Calculated properties

SSe<sub>7</sub>W<sub>4</sub> (Pm), under biaxial strain of +1% in the (001) plane, other dimensions fixed by PBE+D3(BJ) → hole mass (harmonic mean over directions) 0.787 m_e, energy relative to the unstrained cell 2.812 meV/atom, mean in-plane stress, positive in tension 2.352 GPa
GaN<sub>6</sub>Sc<sub>5</sub> (P-6m2), uniaxially strained by +1.5% along [0001] by DFT (PBEsol) → theoretical smallest direct gap 1.411 eV
MgO<sub>6</sub>Si<sub>2</sub>Zn (R3), uniaxially strained by -2.4% along [11-20] by PET-OMAD-S (machine-learned potential) → energy relative to the unstrained cell 5.686 meV/atom, uniaxial stress, positive in tension -8.449 GPa
C<sub>2</sub>CrMoSe<sub>2</sub> (P2/m) by SevenNet-0 (machine-learned potential) → volume 14.7 Å³ per atom